Sn4Ge3 [P1], neutral Ge vacancy (VGe) (site 5 of 6), 28-atom cell, Ge-rich by BEEF-vdW (remark: doubtful: it includes the strain energy of another functional's geometry) -> defect formation energy 0.5 eV
Hf3Ta4C7 [C2/m], neutral C vacancy (site 1 of 4), 42-atom cell, from the pure elements by DFT (r2SCAN) -> defect formation energy 1.1 eV
ordered Hf0.8Ti0.2S2 [P-3m1], neutral S self-interstitial (S_i), 45-atom cell, from the pure elements by MACE-MPA-0+D3(BJ) (machine-learned potential) -> defect formation energy 1.1 eV
Sc4RuIr3 [I4/mmm], neutral Ru vacancy (VRu), 32-atom cell, from the pure elements by DFT (r2SCAN) -> defect formation energy 1.4 eV
Ca3LaSn12 [P4/mmm], neutral Sn vacancy (VSn) (site 1 of 5), 32-atom cell, from the pure elements by DFT-PBEsol -> defect formation energy 1.0 eV
YOs2Si2 [I4/mmm], neutral Os antisite on the Si site (OsSi), 25-atom cell, from the pure elements by DFT-PBEsol -> defect formation energy 2.8 eV
LiH3O2 [C2/m], neutral O vacancy (VO) (4-fold site), 48-atom cell, from the pure elements by SevenNet-0+D3(BJ) (machine-learned potential) -> defect formation energy 4.3 eV
ordered Sn0.0625Ge0.5625Si0.375 [R3m], neutral Ge vacancy (VGe) (site 8 of 9), 48-atom cell, from the pure elements by WC (remark: doubtful: it includes the strain energy of another functional's geometry) -> defect formation energy 2.2 eV
BaIrNiAs2 [I-4m2], neutral Ba vacancy (VBa), 25-atom cell, from the pure elements by DFT (r2SCAN) -> defect formation energy 2.6 eV
SrMg4Zn [Pmma], neutral Mg antisite on the Sr site (MgSr), 48-atom cell, from the pure elements by hybrid DFT (HSE06) (remark: doubtful: it includes the strain energy of another functional's geometry) -> defect formation energy 1.0 eV
GeSb2Se4 [R3m], neutral Se self-interstitial (Se_i), 28-atom cell, from the pure elements by PET-OMAD-S (machine-learned potential) (remark: doubtful: it includes the strain energy of another functional's geometry) -> defect formation energy 1.1 eV
Sr3Al2SnGe [Imm2], neutral Ge vacancy (VGe), 35-atom cell, from the pure elements by hybrid DFT (HSE06) (remark: doubtful: it includes the strain energy of another functional's geometry) -> defect formation energy 2.6 eV